Calculated properties

* WTe2 (Pmn21): r2SCAN+rVV10 heat of formation -0.12 eV atom⁻¹ [measured: formation enthalpy = -38 kJ/mol (single crystal, 298.15 K, fluorine combustion calorimetry)]
* ordered BeSe$_{0.5}$S$_{0.5}$ (P$\bar{4}$m2, No. 115): r2SCAN+rVV10 heat of formation -1.07 eV atom⁻¹
* Sc$_4$Te$_2$Se (R$\bar{3}$m, No. 166): r²SCAN heat of formation -1.18 eV atom⁻¹
* In$_2$Te (Fmmm, No. 69): r²SCAN heat of formation -0.22 eV atom⁻¹ [measured: In2Te (phase not stated): formation enthalpy = -19 kcal/mol (298 K)]
* Y2ZrO5 (Pnma): PBE0 heat of formation -3.67 eV atom⁻¹
* Ba$_2$Sc$_2$O$_5$ (Pbam, No. 55): r²SCAN heat of formation -3.43 eV atom⁻¹
* smirnite (Bi$_2$O$_2$(TeO$_3$)): HSE06+D3 heat of formation -1.17 eV atom⁻¹
* Ca$_3$Ni$_2$As$_3$ (Cmcm, No. 63): r²SCAN heat of formation -0.95 eV atom⁻¹
* Ti5Bi4 (I4/m): r²SCAN heat of formation -0.26 eV atom⁻¹
* Ba$_3$Ta$_2$O$_8$ (R$\bar{3}$m, No. 166): HSE06 heat of formation -3.06 eV atom⁻¹
* GaTeI (Pnnm, No. 58): r2SCAN+rVV10 heat of formation -0.48 eV atom⁻¹
* tetragonal BaO2 (I4/mmm): r²SCAN heat of formation -2.09 eV atom⁻¹ [measured: formation enthalpy = -152.5 kcal/mol (298 K)]